First-principles data

(11-20)-oriented PtAuBi2 surface (R-3m), 8.0 Å thin film by WC => vacuum work function 4.38 eV
(110)-oriented Sc3Au2Cu surface (P4/mmm), 9.4 Å thin film by HSE12s => vacuum work function 3.72 eV
HfZr2 (P6/mmm), (11-20) surface, 9.9 Å film by HSE12s+SOC => vacuum work function 4.33 eV
ZrSnS2Se2 (Cm), nanosheet, layer count 2 by DFT (LDA) (remark: doubtful) => vacuum work function 6.36 eV